DFT results

| crystal | system | functional | remark | result |
|---|---|---|---|---|
| substitutionally In-doped MgZnO₂ (Pmc21), In_Zn on 3.12% of the Zn sites, 6.6×10²⁰ cm⁻³ | chemically ordered alloy, periodic neutral impurities, r2SCAN lattice of the undoped host, spin-orbit coupling neglected | LAK on r²SCAN geometries | not checked against measurements | Fermi energy referenced to the CBM (RBA, dopant-free host, same electron density) 0.740 eV; rigid-band density of states at the Fermi level of the undoped host at the same electron concentration 1.6e+21 per eV per cm³ |
| F-43m BAs containing 5.7×10²⁰ cm⁻³ of S_As defects (1.56% of As sites) | periodic charge-neutral doping, pristine r2SCAN lattice constants, SOC not included | r²SCAN | not checked against measurements | Fermi energy referenced to the CBM (RBA, dopant-free host, same electron density) 0.199 eV; rigid-band density of states at the Fermi level of the undoped host at the same electron concentration 4.6e+21 per eV per cm³ |
| Zn₂SnO₄ (P₄₁₂₂) with 3.12% of the O sites occupied by Cl (1.5×10²¹ cm⁻³) | periodic neutral doping, mixed 3 Zn / 1 Sn neighbour shell, cell fixed at the r2SCAN lattice of the undoped host, site symmetry 1, no SOC | r²SCAN | not checked against measurements | ε_F − ε_c 1.365 eV |
| wurtzite CdS (P6₃mc) in which 1.39% of the S sites hold I, a dopant density of 2.8×10²⁰ cm⁻³ | periodic doping, neutral charge state, lattice vectors held at pristine r2SCAN+rVV10 values, SOC off | TASK on r²SCAN geometries | not checked against measurements | Fermi energy referenced to the CBM (RBA, dopant-free host, same electron density) 0.571 eV; rigid-band density of states at the Fermi level of the undoped host at the same electron concentration 8.9e+20 per eV per cm³ |
| 3C-SiC (space group F-43m) doped with 1.5×10²¹ cm⁻³ Se occupying 3.12% of the C sites | periodic charge-neutral doping, pristine r2SCAN lattice constants, SOC not included | LAK on r²SCAN geometries | not checked against measurements | Fermi energy referenced to the CBM (RBA, dopant-free host, same electron density) 0.940 eV; rigid-band density of states at the Fermi level of the undoped host at the same electron concentration 5.6e+21 per eV per cm³ |
| P63mc InN containing 2.0×10²¹ cm⁻³ of Si_In substitutional defects (6.25% of In sites) | periodic charge-neutral doping, pristine r2SCAN lattice constants, SOC not included | LAK on r²SCAN geometries | not checked against measurements | Fermi energy referenced to the CBM (RBA, dopant-free host, same electron density) 2.016 eV; rigid-band density of states at the Fermi level of the undoped host at the same electron concentration 2.9e+21 per eV per cm³ |
| β-Ga₂O₃:Nb (C2/m, [Nb] = 6.3×10²⁰ cm⁻³, on 1.67% of Ga sites) | neutral dopants periodically arranged on C_s sites with 6-fold oxygen coordination, undoped lattice constants from r2SCAN, SOC omitted | r²SCAN | not checked against measurements; the band is ill-defined, so it's taken as rigid; dopant states pin the Fermi level, so the carrier count is an estimate | ε_F − ε_c 0.761 eV |
| cubic In₂O₃ (Ia-3) doped with 1.9×10²¹ cm⁻³ Se (6.25% of the In sites) | neutral dopants periodically arranged on sites of symmetry 1 with 6-fold oxygen coordination, undoped lattice constants from r2SCAN, SOC omitted | LAK on r²SCAN geometries | not checked against measurements; another form is close in energy, and other methods may prefer it | Fermi energy measured from the bottom of the conduction band in the dopant-free host with as many added electrons and a uniform neutralizing background 1.660 eV |
| substitutionally Cl-doped HfS₂ (P-3m1, 2.08% of S sites, 6.2×10²⁰ cm⁻³) | bulk layered material, ordered neutral dopants, lattice constants fixed at pristine r2SCAN+rVV10 values, SOC neglected | TASK on r²SCAN+rVV10 geometries | not checked against measurements | Fermi energy measured from the bottom of the conduction band in the dopant-free host with as many added electrons and a uniform neutralizing background 0.113 eV |
| heavily bromine-doped ZnTe (F-43m, 1.1×10²¹ dopant atoms/cm³ on 6.25% of the tellurium sites) | periodic doping, neutral charge state, lattice vectors held at pristine r2SCAN+rVV10 values, SOC off | LAK on r²SCAN geometries | not checked against measurements; the sampled k-points may miss some valleys | Fermi energy measured from the bottom of the conduction band in the dopant-free host with as many added electrons and a uniform neutralizing background 0.570 eV |
| P-4m2 phase of Si₃Ge with antimony substituted for 0.521% of its silicon atoms (1.9×10²⁰ dopants per cm³) | ordered alloy, neutral dopant supercell, mm2 site bonded to 2 Si and 2 Ge, cell not relaxed after doping (undoped r2SCAN lattice), no spin-orbit | LAK on r²SCAN geometries | not checked against measurements; another form is close in energy, and other methods may prefer it | Fermi energy referenced to the CBM (RBA, dopant-free host, same electron density) 0.202 eV; rigid-band density of states at the Fermi level of the undoped host at the same electron concentration 2.4e+21 per eV per cm³ |
| Zn₂SnO₄ (P₄₁₂₂) with 6.25% of the Sn atoms replaced by Ta (7.7×10²⁰ cm⁻³) | periodic charge-neutral doping, pristine r2SCAN lattice constants, SOC not included | r²SCAN | not checked against measurements | ε_F − ε_c 0.940 eV |